Computed values

We ran HSE06 on substrate-free 1L h-BN with one adsorbed I atom (remark: lacks dispersion, which matters here; such sites, shapes and spins missed their lab check) and found that its separation between the I atom and its closest neighbour, B, for q = -1 is 3.50 Å and its atomic charge of I by Bader partitioning, total charge -1 is -0.91 e.